Calculated properties

Calculations on the (010) facet of NiPtSi2 [Pmc21] (thickness t = 17.2 Å) with r2SCAN meta-GGA yield a work function of 4.71 eV. Calculations on ordered Mg0.6Hg0.4S0.4Te0.6 [Cm] with DFT-LDA yield a hole mass (harmonic mean over directions) of 0.493 m_e. Calculations on a neutral Se vacancy in rock-salt SrSe [Fm-3m] (32-atom cell) with PBE0 yield a theoretical widest gap near the Fermi level of 2.241 eV and a theoretical gap between filled and empty levels of 1.389 eV. In experiments on undoped SrSe (NaCl structure, Fm-3m), the band gap is 3.81 eV (2 K, indirect, X-Gamma). With DFT-LDA, we obtain for ReMo3S5Te3 [Pm] (remark: doubtful: it includes the strain energy of another functional's geometry) a formation energy of -0.59 eV per atom. Calculations on a free-standing 2D crystal of MoTe2 with DFT (PBEsol) yield an electron affinity of 3.74 eV. With DFT (PBE), we obtain for the (100) surface of GeSi3 [C2/m] (6.3 Å film, hydrogen-capped) an electron affinity of 3.38 eV. Calculations on SnTiZn2O6 [R3] with rigid-ion Morse (force field) yield an energy of mixing from ZnTiO3 and ZnSnO3 in the R3c structure of 0.620 meV/atom. With r2SCAN meta-GGA, we obtain for the point defect Ga_Sn in ZnSnSeTe [R3m] (1/7 substitution) a density of states within about 0.4 eV of the Fermi level of 0.219 states/eV per atom.